{"formula": "AuAgSb", "sg": "F-43m", "case": "neutral Sb vacancy, 24-atom cell, from the pure elements", "xc": "r2SCAN+SOC", "E_form [eV]": 1.66}